Calculations on intermetallic TaW2Ti4V2 (C2/m, no. 12) with r²SCAN yield a density of states within about 0.2 eV of the Fermi level of 1.218 states/eV per atom. With PBEsol, we obtain for BaBiN3 (Pm-3m) a density of states within about 0.2 eV of the Fermi level of 1.109 states/eV per atom, a shear modulus (Hill average) of 33.67 GPa, a Young's modulus (Hill average) of 90.51 GPa, an elastic constant C11 of 218.8 GPa, an elastic constant C12 of 35.53 GPa and an elastic constant C44 of 14.56 GPa. With rev-vdW-DF2, we obtain for ordered ZrS0.5Te1.5 (Pm, no. 6) (at the lattice parameters of Ti2STe3) a density of states within about 0.2 eV of the Fermi level of 0.372 states/eV per atom. With PBEsol, we obtain for ordered Co2AlSi1.5Ge0.5 (Cm, no. 8) a density of states within about 0.2 eV of the Fermi level of 0.305 states/eV per atom. Calculations on LiAgInTaTe4 (P222, no. 16) with HSE06 yield a density of states within about 0.2 eV of the Fermi level of 0.186 states/eV per atom. With HSE06, we obtain for intermetallic Ag7Cu (Cmmm, no. 65) a density of states within about 0.2 eV of the Fermi level of 0.221 states/eV per atom. Calculations on molybdenum chromium rhodium nitride (Mo2CrRhN) (P4/mmm, no. 123) with PBEsol yield a density of states within about 0.2 eV of the Fermi level of 0.984 states/eV per atom, a spin polarisation near the Fermi level of -3.62 %, a largest spin moment on one atom of 0.845 μB, a magnetocrystalline anisotropy (positive for an easy axis) of -0.026 meV/atom, a magnetocrystalline anisotropy per volume (positive for an easy axis) of -0.341 MJ/m³ and an orbital moment of the most magnetic element of 0.005 μB. With HSEsol, we obtain for SiC (P-4m2) a density of states within about 0.2 eV of the Fermi level of 0.174 states/eV per atom.